[rev-vdW-DF2//r²SCAN+rVV10] MgO(100) at zero adsorbate coverage, reaction MgCl2(PEt3)2* + 2 H* (on O) → Mg vacancy holding 2 H + MgCl2(PEt3)2(g) at a top Mg atom (originally bonded to 5 O), simulation cell with a 1.41 nm² cross-section parallel to the surface (remark: not checked against measurements; a state may be metastable; crowded by its periodic images): E_des of the etch product = 2.26 eV
[r²SCAN+rVV10] polar Pca2₁ ZrO2 containing In on 6.25% of cation sites together with compensating O-site vacancies on 1.56% of O sites, lattice-matched to the polar phase's (001) plane under 0% biaxial strain, own minimum-energy orientation, cation disorder from a single Zr30In2O63 SQS: In effective coordination number = 6.2, mean In bond length = 2.185 Å, Zr effective coordination number = 6.7, mean Zr bond length = 2.144 Å, O effective coordination number = 3.4, mean O bond length = 2.145 Å
[r²SCAN] Ga7AlAs8 [F-43m], interstitial O, an ordered alloy: Bader charge of the O atom in charge state 0 = -1.45 e, Bader charge of the O atom in charge state -2 = -1.48 e
[r²SCAN+rVV10] bare Mo(110), C atom (bonded to 2 H and O, and to 2 Mo of the surface) of intact adsorbed HCHO, coverage 0.89 per nm²: smallest bonded C–H distance = 1.10 Å, longest C–H bond length = 1.14 Å, length of the C–O bond = 1.43 Å, shortest C–Mo bond length to the surface = 2.27 Å, d_max(C–Mo) to the surface = 2.45 Å, z − z(top heavy atom of the adsorbate-free surface) = 1.7 Å
[rev-vdW-DF2//r²SCAN+rVV10] five-coordinate site of GaF3(01-12), reaction Ga* + 3 F* + en(g) → Ga vacancy + GaF3(en)(g) (en = ethylenediamine) at a top Ga atom (originally bonded to 5 F), simulation cell with a 2.01 nm² cross-section parallel to the surface (remark: not checked against measurements): overall reaction energy per atom removed = 1.83 eV
[r²SCAN+rVV10] ZrO2 in space group Pca2₁ (No. 29), coherent (nucleation-free) switching through Pbcm, oxygen shifting across the cation planes, (011) film, +1% biaxial strain (remark: not checked against measurements): switching barrier Eb = 132.6 meV per formula unit, ferroelectric polarization Ps along c, half of the total reversal 2P_s = 67.9 μC/cm2, OOP spontaneous polarization = 47.4 μC/cm2
[RPBE on r²SCAN+rVV10 geometries] (001)-oriented polar orthorhombic ZrO2 (space group Pca2_1) between short-circuited (110)-oriented tungsten electrodes, 8 cation planes thick, bcc W strained to fit the film, abrupt single-domain model, polarization counted from cubic fluorite, with 1/2 O added for each outermost cation at its top interface, polarized away from the top interface (remark: not checked against measurements; includes any change in the interface's reconstruction): uncorrected reaction energy for adding oxygen to the stoichiometric interface from O2 at 0 K = -3.43 eV per O added
[r²SCAN with a full core hole] amorphous In-Zn oxide (In:Zn = 1:2), O atom (neighbours Zn at 2.04 Å (which has 4 O), Zn at 2.08 Å (4 O), In at 2.19 Å (4 O), In at 2.20 Å (6 O); 2.49 Å from the defect) at an O vacancy (charge +2; the missing O was bonded to 4 In; nearest metals In at 2.4 Å, In at 2.4 Å, In at 2.5 Å, In at 2.7 Å and Zn at 3.0 Å), 1 eV broadening, energy scale calibrated to ZnO's measured peak (remark: not checked against measurements; a learned potential made the glass; the structure isn't a minimum in HSE06): O K-edge XANES peak height (absolute cross section, peak 1 of 2) = 1.04 Mb, σ_abs at O K-edge peak 2 of 2 = 0.64 Mb
[dielectric-dependent r²SCAN hybrid on r²SCAN geometries] indium(III) phosphide [F-43m, cubic], perfect dislocation of pure screw character, Burgers vector 1/2⟨110⟩, line along ⟨110⟩, core structure: glide set, reconstructed with a double period, dipole array with cores 20 Å apart (remark: the same calculation in HSE06 missed its lab check): E_HOMO − E_VBM(bulk), with bulk Eg = 1.5 eV = 0.14 eV, lowest unoccupied level relative to the bulk VBM (bulk band gap 1.5 eV) = 1.39 eV
[binary-encounter-Bethe (BEB) theory on G0W0 levels//ωB97X-D3(BJ)] gaseous RuBr2, name: ruthenium dibromide (remark: not checked against measurements): peak value of the total electron ionisation cross-section Q_ion = 14.2 Å², energy of the electron-impact ionisation cross-section maximum = 64 eV
[HSE] AlGaSb2 [P-4m2, tetragonal], interstitial Co atom, alloy with ordered site occupancies (remark: this charge state isn't settled): shortest Co–Al bond length, q = +1 = 2.62 Å
[r²SCAN+rVV10//rev-vdW-DF2] the reaction Zr(CH3C(CH2)CH3)Br3* → ZrBr3* + CH3C(CH2)CH3* on Al-terminated D023-ZrAl3(110) (remark: this method puts whole depositions too far uphill): reaction energy relative to isolated adsorbed species, without coadsorbate interactions = 0.55 eV
[LAK ΔSCF on r²SCAN geometries] amorphous multicomponent oxide with In, Ga and Zn cations in a mole ratio of 2:1:1, random atom, pristine structure (remark: not checked against measurements; a learned potential made the glass): In 3d ⟨ΔEb⟩ over 16 sites (zero at the mean In binding energy of the film without defects) = -0.04 eV, In 3d BE shift vs. the defect-free film's In mean (lowest of 16 sites) = -0.61 eV, In 3d chemical shift with respect to the average In 3d binding energy in the defect-free film, highest of 16 sites = 0.73 eV, site-to-site variation (1σ) in the In 3d core-level shift across 16 sites = 0.31 eV, average In 3d binding energy shift of the 7 In atoms coordinated by 5 O, with respect to the In average in the defect-free film = 0.07 eV, average In 3d binding energy shift of the 9 In atoms coordinated by 6 O, with respect to the In average in the defect-free film = -0.13 eV
[PW6B95-D3(BJ)//ωB97X-D3(BJ)] gas-phase reaction Si(OCH3)3(CH2CH2CH3) + cyclo[NHSiH2NHSiH2] → Si(OCH3)2(CH2CH2CH3)(NHSiH2NHSiH2OCH3), second reactant: a molecular model of a silazane ring of two Si; surface modeled: silicon nitride (remark: not checked against measurements; a structure keeps a stray imaginary mode; a lower saddle may exist): ΔHTS (298 K, singlet, step 1 of 2, vs. separated reactants) = 15.2 kJ mol⁻¹
[r²SCAN] silicon, substitutional Pt atom adjacent to a substitutional Se atom, ground-state configuration in each charge state (remark: the spin is unsure): relaxation volume in charge state 0 = 2.4 Å^3, min. slope of formation energy vs. (001) biaxial tensile strain across orientational variants of the defect, charge 0 = -57 meV/%, maximum dE_f/dε over defect orientations for biaxial tensile strain in the (001) plane, charge state 0 = 58 meV/%, strain derivative of the defect formation energy for uniaxial stress along [110] (tensile strain positive), charge state 0, minimum over defect orientations = -60 meV/%, maximum ∂E_form/∂ε over orientations, uniaxial tension along [110] with lateral relaxation, charge state 0 = 114 meV/%
[LDA] La-doped anatase TiO2 with 1 La on the Ti sublattice and 1 Li at interstitial sites per 16 f.u., stress-free, lowest-energy arrangement identified (remark: the same calculation in r2SCAN+rVV10 missed its lab check; the rutile cell is partly reconstructed; the rutile cell can't hold a distortion that may lower it; these methods wrongly put other TiO2 phases below rutile): relative phase energy E − E(rutile) = -44.9 meV per formula unit
[r²SCAN+rVV10] clean GaN(11-20), reaction Mg(C5H5)2(g) → MgC5H5* + C5H5* (dissociative adsorption; MgC5H5 goes to the Ga atom and C5H5 to the N atom) at two top atoms that face each other across a trough (bare Ga and bare N), 1.14 nm² cell: zero-point energy correction to the adsorption energy before reaction = -0.01 eV
[LDA] wurtzite-type GaN with zinc substituted on 16.7% and silicon on 16.7% of the cation sites, (0001) film under 0% biaxial strain, one quasirandom Ga32Zn8Si8N48 supercell, lowest of the unconstrained polarization-reversal paths found, 48 f.u. reversed (remark: not checked against measurements): switching barrier Eb = 114.4 meV per formula unit
[transition-state theory on RPBE with r²SCAN+rVV10's prefactor] isolated Cu adatom on Al(111) with 25% Ag in the top layer (remark: not checked against measurements; the added element's arrangement is assumed): site-to-site jump frequency per path along the easiest direction at 25 °C = 1.6e+07 s⁻¹, site-to-site jump frequency per path along the easiest direction at 100 °C = 1.8e+08 s⁻¹, site-to-site jump frequency per path along the easiest direction at 250 °C = 2.8e+09 s⁻¹, site-to-site jump frequency per path along the easiest direction at 400 °C = 1.3e+10 s⁻¹
[ωB97X-D3(BJ)] the transition state of the gas-phase ligand exchange Rh(CH2CHCH2)(CO)2 + GeH4 → RhH(CO)2 + GeH3CH2CHCH2, singlet path, step 1 of 2: scissile Rh–C bond distance = 2.15 Å, Rh-C MBO (bond broken on reaction) = 1.78, scissile Ge–H bond distance = 1.71 Å, Ge-H MBO (bond broken on reaction) = 0.53, Rh–H separation for the bond created by the reaction = 1.72 Å, Mayer bond order for the rhodium–hydrogen bond established in the course of the reaction = 0.43
[HSE06 on r²SCAN geometries] amorphous In-Ga-Zn oxide (In:Ga:Zn = 1:4:1), O atom (bonded to 1 In and 2 Ga; 3.37 Å from the defect) at an O vacancy (charge +2; the missing O was bonded to 3 Ga; nearest metals Ga at 1.6 Å, Ga at 2.3 Å, Ga at 3.0 Å, Ga at 3.2 Å and Ga at 3.3 Å) (remark: such values missed their lab check; a learned potential made the glass; includes a lasting rearrangement of the glass): ¹⁷O quadrupole coupling C_Q (eQV_zz/h) = 4.11 MHz
[DD-r²SCAN] cubic Y2O3 [Ia-3], Ca on Y's site next to Hf on Y's site, in its lowest form at each charge (remark: not checked against measurements): E(0/1-) - E_VBM = 6.17 eV, pressure dependence of the (0/-1) level above EV, d(ET − EV)/dP = 20 meV/GPa, d[EC − ε(0/-1)]/dP = 9 meV/GPa
[r²SCAN molecular dynamics] amorphous SiO2 slab bearing 1.4 free OH groups per square nanometer, one impact of a neutral 50 eV Ar atom, incident at 55° from the normal, on a line that passes 1.36 Å from O 3.6 Å below the top and 1.60 Å from O 4.2 Å below the top, slab at 0 K, depths below the host's highest atom, negative above it (remark: the total energy wasn't well conserved; one trajectory, not a mean; a learned potential made the glass): projectile's kinetic energy 508.3 fs into the simulation = 0.50 eV
[r²SCAN on HSE06 geometries] 4H-SiC [P63mc], S on C's site next to vanadium (V, which isn't a vacancy) on Si's site, 4H polytype, charge 0, spin 3/2, on the quasi-cubic site of C and the quasi-cubic site of Si, about Cs symmetry, nucleus: C with 3 Si at 1.81 to 1.83 Å and 1 V at 2.02 Å, 2.02 Å from the atom with the most spin (remark: in a test radical the isotropic part was over 25% off the all-electron value): A_iso(¹³C) = -6.47 MHz, ¹³C anisotropic hyperfine parameter b (A∥ = a + 2b) = -1.00 MHz
[r²SCAN] ruthenium monosilicide [Pm-3m, cubic], Mn impurity, chemical potentials bounded by the elemental phases or spontaneous vacancy formation, competing compounds not considered (remark: this method missed its lab check; may not be converged with the cell's size; this route is in doubt): activation energy for Si-vacancy-mediated diffusion at equilibrium under Ru-rich conditions, referenced to the most stable site = 3.32 eV, Q (V_Si mechanism, equilibrium, Si-rich, from the most stable site) = 4.11 eV
[HSE06 on r²SCAN geometries] a-In-Zn-O (cation ratio In:Zn = 2:1), Zn atom (neighbours O at 1.94, 1.95, 1.99 and 2.00 Å; nearest metal Zn at 2.78 Å; 6.76 Å from the defect) at an O vacancy holding one H (charge 0; as H on metal; the missing O was bonded to 2 In and 2 Zn; nearest metals Zn at 1.8 Å, Zn at 2.1 Å, In at 2.5 Å, In at 2.8 Å and In at 3.1 Å) (remark: a learned potential made the glass; it may ionize in a larger cell; this form is never the stable one in HSE06): s-projected atomic spin population (PAW sphere) = 0.005 electrons, p-orbital spin population in the atom's PAW sphere = 0.005 electrons, on-site d spin population (PAW sphere) = 0.002 electrons
[PBEsol with a finer k-mesh on r²SCAN+rVV10 geometries] shorted capacitor of wurtzite Al0.67Sc0.33N (0001) on Mo(110) and under Ti-ended TiN(111), 8 cation planes thick, ordered alloy with zigzag chains of the rarer cation, bcc Mo and rock-salt TiN strained to fit the film, abrupt single-domain model (remark: not checked against measurements; the top electrode is strained by up to 5.6%): [E(P↑) − E(P↓)]/A = 0.88 J/m²
[B3LYP-D4/C-PCM with no outer waters] [Hf(H3SiO4)2(OH)3(H2O)]⁻(aq), octahedral, singlet, ligand bound by 2 O, protonated at O ×6; ligand, in any protonation state: silicate: shortest Hf–O bond distance to the ligand = 2.049 Å, d_max(Hf–O_L) = 2.088 Å, shortest Hf–O(hydroxo) bond distance = 2.050 Å, largest Hf–O(hydroxido) bond distance = 2.104 Å, Hf–OH2 bond length = 2.318 Å
[r²SCAN] titanium disilicide [Fddd, orthorhombic], unsupported 1.24-nm-thick nanosheet with (010) faces, made, a < b < c setting, 18 atomic layers, Si-terminated on both faces with the cut 0.72 Å above the next Ti layer, ordered N adlayer of 4.9 atoms/nm² on the top face, 300 K, current along [100], projected onto atomic spheres (remark: partly reconstructed from the ideal cut): proportion of the total ballistic conductance G_bal in atomic plane 18 from the top (a plane of silicon) = 3.0 %
[r²SCAN] amorphous multicomponent oxide with In, Ga and Zn cations in a mole ratio of 2:1:3, O atom (bonded to 3 In and 1 Zn; 3.17 Å from the defect) at an O vacancy (charge 0; the missing O was bonded to 1 In and 2 Zn; nearest metals Zn at 1.2 Å, In at 1.8 Å, Zn at 2.5 Å, Zn at 3.3 Å and Zn at 3.3 Å) (remark: not checked against measurements; a learned potential made the glass; with the core hole its sign may differ): ΔEB(O 1s, initial state) with respect to the pristine-film O average = -0.27 eV, ΔEB(O 1s, initial state) with respect to the same site in the defect-free cell = -0.12 eV
[HSE] •N≡Ga2Al dangling bond with an added F, near the interface of SiO2 on polar-face Al0.25Ga0.75N, 1.1 Å into the Al0.25Ga0.75N from its (000-1) nitrogen-face interface with SiO2 (interface 2) (remark: one site in one model): total spin moment in charge state 0 = 0.00 μ_B, distance from the F atom to its nearest bonded neighbor, N, in the 0 charge state = 1.429 Å, intrinsic atomic orbital charge, F atom, q = 0 = -0.19 e
[r²SCAN+rVV10] (100)-oriented β-ZrF4 surface, ligand transfer F* + Al(CH3)2(OCH3) → OCH3* + AlF(CH3)2, which hands OCH3 to a top Zr atom (originally bonded to 6 F), simulation cell with a 1.54 nm² cross-section parallel to the surface (remark: not checked against measurements): binding energy of the reactant on the surface before reaction (negative if bound) = -2.47 eV, reaction energy ΔE = E(separated products) − E(separated reactants) = -0.65 eV, energy of the adsorbed products relative to the separated reactants, before desorption = -2.53 eV, energy of the desorbed gaseous product relative to its adsorbed state = 1.89 eV